Computed values

Crystal; Symmetry; System; Theory; Density of states N(E) averaged over approximately E_F ± 0.4 eV [states/eV per atom]
monoclinic Pd2NiAg3Sn2; Pm; Au_Pd (site 2 of 2), 1 in 8; r2SCAN+SOC; 0.453